formula	space group	method	remark	result
Ru₃Ti	P6₃/mmc	HISS	without LO-TO splitting	highest phonon wavenumber at q = 0 (without LO–TO splitting) 249 cm-1
ordered Sn₀.₅Ge₀.₁₂₅Si₀.₃₇₅	R3m	PBEsol	-	elastic tensor component C44 24.45 GPa; Poisson's ratio (Voigt–Reuss–Hill average) 0.319; Vickers hardness (empirical model) 3.220 GPa; vL (polycrystal) 4.076 km/s; transverse wave speed cT in a polycrystalline solid 2.101 km/s; Debye temperature from elastic wave velocities 233.1 K